DFT results

## indium zinc oxide (amorphous, 1 In per 3 Zn), O atom (bonded to 4 Zn; 3.87 Å from the defect) at interstitial H (charge +1; as a hydroxyl; nearest metals Zn at 2.5 Å, Zn at 2.5 Å, Zn at 2.5 Å, Zn at 2.6 Å and Zn at 2.7 Å)
DFT-r2SCAN results
remark: such values missed their lab check; a learned potential made the glass
oxygen-17 quadrupolar coupling C_Q: 3.99 MHz
quadrupolar asymmetry parameter ηQ: 0.04

## RhSi (Pnma), r2SCAN structure, axes b < a < c
DFT-r2SCAN results
G/A (ballistic) across (001): 0.241 ×10¹⁵ S/m²
G/A (ballistic) across (100): 0.118 ×10¹⁵ S/m²
G/A (ballistic) across (010): 0.378 ×10¹⁵ S/m²
G/A (ballistic) across (110): 0.334 ×10¹⁵ S/m²
G/A (ballistic) across (101): 0.179 ×10¹⁵ S/m²
G/A (ballistic) across (011): 0.360 ×10¹⁵ S/m²

## β-Si3N4 (P63/m), Hg on Si's site, net spin 2 μB at charge 0 and 1 μB at charge -1
DFT-HSE06 results
remark: such energies were too low in their lab check
Eem for electron capture at q = 0 (vertical, if radiative): 4.22 eV
vertical absorption energy for exciting an electron from the defect at charge -1 to the conduction band: 5.39 eV
vertical emission energy for radiative hole capture at charge state -1: 0.37 eV
optical ionization energy (vertical) for hole detrapping from charge 0: 1.55 eV

## gallium zinc oxide (amorphous, 2 Ga per 1 Zn), O atom (bonded to 3 Ga; 2.46 Å from the defect) at an O vacancy holding two H (charge 0; as two H on metals; the missing O was bonded to 3 Ga; nearest metals Ga at 1.9 Å, Ga at 2.0 Å, Ga at 2.4 Å, Ga at 3.3 Å and Ga at 3.4 Å)
HSE06 on r2SCAN geometries results
remark: such values missed their lab check; a learned potential made the glass; the sign means little, as η is near 1
oxygen-17 quadrupolar coupling C_Q: 4.75 MHz

## gas-phase dissociation Si(OtBu)⁺ → Si + OtBu⁺ (rearranged)
ωB97M-V//ωB97X-D3(BJ) results
remark: not checked against measurements
dissociation energy at 0 K: 4.77 eV

## a-InGaZnO4 obtained at a quenching rate of 270 K ps⁻¹, O atom (bonded to 1 In and 3 Zn; 3.84 Å from the defect) at interstitial H (charge +1; as a hydroxyl; nearest metals Zn at 2.2 Å, Ga at 2.4 Å, Zn at 2.6 Å, Zn at 2.7 Å and In at 2.7 Å)
LAK on r2SCAN geometries results
remark: such values missed their lab check; a learned potential made the glass
oxygen-17 quadrupolar coupling C_Q: 1.58 MHz

## transition state of the gas-phase silylation Pt(MeCp)(CH3)3 + Si2H6 → Pt(MeCp)(SiH3)(CH3)2 + SiH3CH3, singlet path
ωB97X-D3(BJ) results
distance between the Si and C atoms of the bond being made: 2.40 Å
Si–C Mayer bond order (forming bond): 0.40

## Si3Ge (P-4m2) with In on 2.08% of the Ge sites (2.5×10²⁰ cm⁻³), ordered alloy, periodic array of neutral dopants, at the undoped r2SCAN lattice, no spin-orbit coupling
LAK on r2SCAN geometries results
remark: the same calculation in HSE06 missed its lab check
calculated host band gap change from the same number of free holes alone (jellium countercharge, no dopant atoms): 0.005 eV
hole effective mass from the plasma frequency (undoped host in jellium, same p): 0.331 mₑ
unscreened free-carrier plasma energy of the dopant-free host under p-type jellium doping to the same carrier concentration: 1.02 eV

## single Co impurity in hydrogenated a-SiC with 42% H, Fermi level at mid-gap
HSE06 on r2SCAN geometries results
remark: not checked against measurements; the glass is a bond-switching model
charge state with the lowest formation energy: 0.00 e

## TiSi2 (No. 70), interstitial phosphorus diffusion, at rest P takes a site of Si and pushes that atom out, with a the shortest axis and c the longest, in the fastest direction, along [100], under 1 bar each of PH3 and H2, as if the solution stayed dilute and no compound formed
r2SCAN+rVV10 + harmonic transition-state theory on rescaled r2SCAN geometries and vibrations results
remark: not checked against measurements; a lower, broken-up form of the interstitial isn't counted; one saddle of the network is mostly a move of host atoms, with an assumed prefactor; an unconverged hop may be higher
log₁₀ of the permeability Φ (atoms m⁻¹ s⁻¹) at 100 °C: -7.4
log₁₀ of the permeability Φ (atoms m⁻¹ s⁻¹) at 400 °C: 5.8
log₁₀ of the permeability Φ (atoms m⁻¹ s⁻¹) at 800 °C: 12.0

## Si(111):H (1 H per topmost Si), ordered monolayer of the alkene C14H28 (Si-H* + R-CH=CH2 → Si-CH2CH2R*, R = dodecyl), 3.13 molecules per nm², 2 per cell
r2SCAN+rVV10 on rev-vdW-DF2 geometries results
remark: this kind of calculation missed its lab check; such changes were mostly too negative
surface-dipole contribution to the work function change on coating (vacuum-level step, no band bending): -0.67 eV

## wurtzite AlN (P63mc), interstitial Zn, neutral, 1e20 defects/cm³, averaged over directions
HSE06 (partly with r2SCAN force constants) + T-matrix and Boltzmann transport results
remark: the same calculation in r2SCAN missed its lab check
phonon thermal conductivity degradation (T = 300 K): 67 %
additional thermal resistivity at 300 K: 6.0 m K/kW

## pair of neutral Si and Se atoms in vacuum, lowest electronic state found, classical scattering by the repulsive part of the potential, by centre-of-mass energy
scalar-relativistic r2SCAN results
remark: not checked against measurements
diffusion cross section at 100 eV: 3.44 Å²
diffusion cross section at 300 eV: 1.96 Å²
diffusion cross section at 1000 eV: 0.990 Å²
diffusion cross section at 3000 eV: 0.458 Å²

## gas-phase reaction MoOF → MoO + F
optB88-vdW//PBE0-D3(BJ) results
molar reaction enthalpy at 298 K: 612.9 kJ mol⁻¹

## gas-phase dissociative ionization e⁻ + SiMe3(OtBu) → SiMe3⁺ + OtBu + 2 e⁻
PBE0-D3(BJ)//ωB97X-D3(BJ) results
remark: not checked against measurements
thermochemical onset at 0 K: 11.01 eV

## diamond-cubic Ge (Fd-3m), Y on Ge's site, net spin 0 μB at charge +1 and 1 μB at charge 0
DD-r2SCAN results
remark: it has rearranged away from the named sites; one charge is never the lowest (negative U); such values missed their lab check
emission linewidth at 0 K for electron capture by the +1 charge state: 0.05 eV

## Mo-on-Mo(110) thermal ALD (MoH(C5H5)(CO)3 → H2O2), doses: 10 Pa for 2 s then 100 Pa for 10 s, with 5 s purges
a mean-field microkinetic model on RPBE//rev-vdW-DF2 (worse than guessing on published processes) results
remark: this model missed its lab check; the model has no sink for the precursor's carbon, so any that stays limits growth; saturation is unsure, as dense layers rebuild the surface; no growth of Mo, with solid Mo4O11 favoured; that may be false, as this functional puts deposition too far uphill
net areal density of Mo atoms added per cycle at 100 °C: 0.00 atoms/nm²

## Ir, titanium–vacancy pair (Ti_Ir–Vac_Ir), in the lowest form on its migration path
DFT-r2SCAN results
remark: a rival form or path lies close; the same calculation in PBEsol missed its lab check
relaxation volume: -4.6 Å3

## amorphous In-Ga-Zn oxide (In:Ga:Zn = 2:2:1), O atom (bonded to 1 In, 1 Ga and 1 Zn at 1.86 to 2.11 Å), defect-free, quenched sample 2
DFT-r2SCAN results
remark: such values missed their lab check; a learned potential made the glass
oxygen-17 quadrupolar coupling C_Q: 4.80 MHz
quadrupolar asymmetry parameter ηQ: 0.32

## amorphous Ta2O5 surface bearing 4.7 OH groups per nm², reaction [C4H9S]* + Ru(tmm)(CO)3 → [C4H9S]Ru(tmm)(CO)2* + CO (Ru(tmm)(CO)3 = tricarbonyl(trimethylenemethane)ruthenium) at a full inhibitor layer of butanethiol (bound by BuSH + OH* → C4H9S* + H2O; 3.1 per nm²), 1.27 nm² cell, gas at 10 Pa
transition-state theory on r2SCAN+rVV10 results
remark: not checked against measurements; an unconfirmed saddle; one patch of a glass that a learned potential made; the slab has a lower form; with estimated vibrations
log10(net TOF / s⁻¹) at 150 °C, without competing reactions: -16.4
log10(net TOF / s⁻¹) at 250 °C, without competing reactions: -13.5
log10(net TOF / s⁻¹) at 350 °C, without competing reactions: -11.5

## diamond (C), gallium–vacancy pair (Ga_C–Vac_C), in the lowest form on its migration path
DFT-PBEsol results
remark: depends on the cell's size; the same calculation in r2SCAN missed its lab check
lowest principal value of the force dipole tensor at defect charge q = -2, Fermi level at the top of the valence band (positive when it dilates the crystal): -10.9 eV
P2 (principal elastic dipole components ordered P1 ≤ P2 ≤ P3, positive = expansive), q = -2, EF = E_VBM: 29.3 eV
largest elastic dipole eigenvalue at charge -2, Fermi energy at the valence-band maximum (positive if the lattice expands): 29.3 eV

## D022 Al3Nb (I4/mmm), D022 structure
LAK results
remark: not checked against measurements
ρ₀λ product along a (constant mean free path approximation): 94.7 ×10⁻¹⁶ Ω m²
ρλ along the c axis at constant λ: 60.3 ×10⁻¹⁶ Ω m²
(ρ₀λ)_avg, average over transport directions, constant mean free path: 79.6 ×10⁻¹⁶ Ω m²

## CoSi (P213), C trapped at a vacancy of Si, C next to 7 Co, including the vacancy's formation, C taken from diamond, removed Si referred to the pure element
RPBE on rescaled r2SCAN geometries results
remark: not checked against measurements
solution energy without ZPE correction: 3.79 eV

## amorphous In-Ga-Zn-O (In:Ga:Zn = 2:1:2), O atom (bonded to 1 In, 1 Ga and 2 Zn; 3.65 Å from the defect) at interstitial H (charge -1; as a hydroxyl; nearest metals Ga at 2.5 Å, Ga at 2.6 Å, Zn at 2.7 Å, Zn at 2.7 Å and Zn at 3.0 Å)
LAK on r2SCAN geometries results
remark: such values missed their lab check; a learned potential made the glass; it may ionize in a larger cell; metals trap two of the electrons, and in HSE06 such forms are almost never as stable as charge +1; includes a lasting rearrangement of the glass
oxygen-17 quadrupolar coupling C_Q: 3.59 MHz

## adsorbed CH3C(CH)(O)C(CH)CH2 on Ru(10-11)
RPBE//rev-vdW-DF2 results
remark: the same calculation in rev-vdW-DF2 missed its lab check
E_form (ref. CH4(g), H2O(g), H2(g)): 7.55 eV

## rutile TiO2 with 1 Zn for Ti and 2 interstitial H in 8 formula units, lowest arrangement found, stress-free, space group Cm
HSE06 on r2SCAN+rVV10 geometries results
remark: not checked against measurements
calculated electronic band gap: 4.00 eV

## reaction cyclo[C(CHC)CCCHCH]* → cyclo[CCCCHCH]* + CHC* on Al-terminated RuAl(100)
RPBE//rev-vdW-DF2 results
activation barrier relative to the adsorbed reactant: 1.69 eV

## Ir_3 adsorbed on a 2D h-BN monolayer, lowest form found, unreacted with the surface
rev-vdW-DF2 results
remark: the same calculation in r2SCAN+rVV10 missed its lab check
Eb = [n E_adatom/slab − E_cluster/slab − (n − 1) E_slab]/n: 2.61 eV
single-atom removal energy, referenced to an isolated adatom on the surface: 3.94 eV
E_f/atom, referenced to the bulk metal: 4.08 eV
mean adsorption energy per atom relative to free atoms (positive = exothermic): 3.63 eV

## GaN, nitrogen-on-gallium antisite (N_Ga), charge +1, C3v symmetry
PBEsol at r2SCAN's lattice results
average distance between the defect N atom and 3 neighboring N atoms: 1.470 Å

## CH3CCHCCH2 adsorbed on the Al/Co-terminated CoAl(110) surface
RPBE//rev-vdW-DF2 results
remark: the same calculation in rev-vdW-DF2 missed its lab check
formation energy w.r.t. CH4(g) + H2(g): 6.19 eV

## amorphous SiO2 after drying, with exposed, strained Si and a free OH coverage of 1.4 per nm², reaction PH3 → PH2* + H* (with the H going to the surface's O, opening one of the surface's Si-O bonds), 1.45 nm² cell
ωB97M-V//r2SCAN+rVV10 results
remark: not checked against measurements; one patch of a glass that a learned potential made; the slab has a lower form
reaction energy before product desorption, relative to the separated reactants: -1.14 eV

## interstitial C at the asymmetric 35.4° grain boundary (1 -4 1)/(-11 -4 5) (Σ27) in fcc Rh, site ranked 2 of 129 from the most stable by a learned potential, 1.09 solute atoms per nm²
r2SCAN + Landauer transport results
remark: this method missed its lab check on pure metals' clean boundaries
segregation-induced change in GB specific resistance: 0.008 fΩ m²
Sharvin-corrected specific resistance: 0.453 fΩ m²
electron reflection coefficient R (mean), (1 -4 1) side incidence: 51.8 %
electron reflection coefficient R (mean), (-11 -4 5) side incidence: 51.4 %
Landauer–Büttiker conductance per unit area: 1.139 ×10¹⁵ S/m²